Calculated properties

orthorhombic GeSi2 (Pmna), (001) face, 5.5 Å film, hydrogen-capped; PBEsol; CBM depth below vacuum: 3.4 eV
In3Ga2Te5 (C2/m), (010) surface, 8.5 Å film; HSE06; electronic density of states near the Fermi level (within about 0.2 eV): 0.295 states/eV per atom
FeNi9Zn2 (P4/mmm), neutral Ni vacancy (site 1 of 4), 48-atom cell; BEEF-vdW; electronic density of states near the Fermi level (within about 0.4 eV): 1.003 states/eV per atom; spin polarization around the Fermi energy: -40.87 %; total magnetization of the cell: 25.2 μB; largest atomic spin magnetic moment: 2.788 μB
trigonal RbGeVCl6 (P312), (11-20) face, 6.5 Å film; PBEsol; average distance from each atom to its closest neighbor: 2.394 angstrom; distance between the top and bottom atomic planes of the slab: 5.627 angstrom; minimum nearest-neighbour distance: 2.208 angstrom
Pd2Si (Fm-3m), As substituting for Si, 1 in 8; r²SCAN; cell length a: 5.716 angstrom; average of the 8 shortest interatomic distances from the doping site: 2.524 angstrom; ΔV/V (per-atom volumes): 1.293 %
tetragonal Pt4Ni3Sn (I4/mmm), (100) face, 3.9 Å film; r²SCAN (remark: doubtful); surface energy per unit area: 1.9 J m⁻²
tetragonal Ba2VO4 (I4/mmm); SevenNet-l3i5 (machine-learned potential); second-order elastic constant C44: 32.69 GPa; isotropic Poisson ratio (VRH): 0.282; speed of sound (longitudinal, polycrystalline): 4.718 km/s; isotropic aggregate V_S: 2.598 km/s; Debye temperature from elastic constants: 343.0 K
monoclinic Cr3WB4 (Pc); SevenNet-0 (machine-learned potential); cell volume per atom: 9 Å3/atom
TaCr2 (Fd-3m), Co substituting for Ta, 1 in 8; r²SCAN; cell length a: 6.856 angstrom; average of the 16 shortest interatomic distances from the doping site: 2.844 angstrom; ΔV/V (per-atom volumes): -1.625 %
monoclinic Mo2Se3Te (C2/m), two-dimensional crystal, 2 layers; HISS+SOC; CBM depth below vacuum: 3.6 eV
rhombohedral Mg4NiAu2 (R-3m); HSE06; electronic density of states near the Fermi level (within about 0.2 eV): 0.301 states/eV per atom
rhombohedral Rh2Cu2Zn3 (R-3m), (0001) face, 6.0 Å film; r2SCAN+SOC; workfunction: 4.6 eV
tetragonal Nb2FeB2 (P4/mbm), Ni atom occupying a Fe lattice site, 1 in 6; r²SCAN; substitution energy: 0.1 eV
cubic SrIrSi (P213); HSEsol; computed band gap E_g: 0.0 eV
cubic HfZrMoZn (F-43m), (110) face, 4.7 Å film; optB88-vdW; electronic density of states near the Fermi level (within about 0.2 eV): 1.327 states/eV per atom
monoclinic Na2ScSbSe4 (P2/m), Sn atom occupying a Sb lattice site, 1 in 4; r²SCAN; substitution energy: -0.1 eV